Simulation summary

r²SCAN predicts that BaAg2Ga2 (space group P4/nmm) has an electric field gradient Vzz at Ba of 0.66 ×10²¹ V/m², a quadrupole asymmetry parameter for barium of 0.00, an absolute value of eQV_zz/h at the barium nucleus of 3.75 MHz and a max. NQR freq. (Ba) of 1.87 MHz.
r2SCAN+rVV10 predicts that Cs2KSmCl6 (space group Fm-3m) has an electric field gradient Vzz at Cs of 0.00 ×10²¹ V/m², an electric field gradient Vzz at K of 0.00 ×10²¹ V/m², an electric field gradient Vzz at Sm of 0.00 ×10²¹ V/m², an electric field gradient Vzz at Cl of 1.31 ×10²¹ V/m², a quadrupole asymmetry parameter for chlorine of 0.00 and an absolute value of eQV_zz/h at the chlorine nucleus of 2.59 MHz.
r²SCAN gives Ca2ZrTiN4 (space group P2/m) an electric field gradient Vzz at Zr of 3.29 ×10²¹ V/m², a quadrupole asymmetry parameter for zirconium of 0.15, an absolute value of eQV_zz/h at the zirconium nucleus of 14.0 MHz, a max. NQR freq. (Zr) of 4.18 MHz, an electric field gradient Vzz at Ti of -1.13 ×10²¹ V/m² and a quadrupole asymmetry parameter for titanium of 0.92.
r2SCAN+U predicts that Ho2NiB4O10 (space group P2_1/c) has an electric field gradient Vzz at Ni of -6.07 ×10²¹ V/m², a quadrupole asymmetry parameter for nickel of 0.77, an absolute value of eQV_zz/h at the nickel nucleus of 23.8 MHz and a max. NQR freq. (Ni) of 13.0 MHz.
r²SCAN gives YFe5Al7 (space group Imm2) an electric field gradient Vzz at Y of 2.87 ×10²¹ V/m² and a quadrupole asymmetry parameter for yttrium of 0.43.
r²SCAN gives Y3RuN (space group Cmcm) an electric field gradient Vzz at Ru of -4.82 ×10²¹ V/m², a quadrupole asymmetry parameter for ruthenium of 0.08, an absolute value of eQV_zz/h at the ruthenium nucleus of 53.7 MHz, a max. NQR freq. (Ru) of 16.1 MHz, an electric field gradient Vzz at N of -1.04 ×10²¹ V/m² and a quadrupole asymmetry parameter for nitrogen of 0.83.
r²SCAN gives Hf2NbZn6 (space group P6/mmm) an electric field gradient Vzz at Hf of -35.9 ×10²¹ V/m², a quadrupole asymmetry parameter for hafnium of 0.00, an absolute value of eQV_zz/h at the hafnium nucleus of 2923 MHz, a max. NQR freq. (Hf) of 626 MHz, an electric field gradient Vzz at Nb of -14.9 ×10²¹ V/m² and a quadrupole asymmetry parameter for niobium of 0.00.
r²SCAN gives Hf3Rh2CuAl3 (space group P-62m) an electric field gradient Vzz at Cu of 4.24 ×10²¹ V/m², a quadrupole asymmetry parameter for copper of 0.00, an absolute value of eQV_zz/h at the copper nucleus of 22.5 MHz, a max. NQR freq. (Cu) of 11.3 MHz, an electric field gradient Vzz at Al of 1.63 ×10²¹ V/m² and a quadrupole asymmetry parameter for aluminum of 0.94.
r2SCAN+rVV10 gives K2PbHgI6 (space group P1) an electric field gradient Vzz at Pb of 21.1 ×10²¹ V/m² and a quadrupole asymmetry parameter for lead of 0.10.
r²SCAN gives LaPdSi2 (space group Cmcm) an electric field gradient Vzz at La of 3.88 ×10²¹ V/m², a quadrupole asymmetry parameter for lanthanum of 0.37, an absolute value of eQV_zz/h at the lanthanum nucleus of 19.3 MHz, a max. NQR freq. (La) of 4.08 MHz, an electric field gradient Vzz at Pd of 2.45 ×10²¹ V/m² and a quadrupole asymmetry parameter for palladium of 0.63.
r²SCAN predicts that apatite-type Pb5(AsO4)3Cl has an electric field gradient Vzz at As of 2.78 ×10²¹ V/m², a quadrupole asymmetry parameter for arsenic of 0.61, an absolute value of eQV_zz/h at the arsenic nucleus of 20.9 MHz, a max. NQR freq. (As) of 11.1 MHz, an electric field gradient Vzz at Cl of 1.20 ×10²¹ V/m² and a quadrupole asymmetry parameter for chlorine of 0.00.
r2SCAN+rVV10 predicts that C15H17Br2FeN2O3 (space group P-1) has an electric field gradient Vzz at Fe of 2.92 ×10²¹ V/m² and a quadrupole asymmetry parameter for iron of 0.93.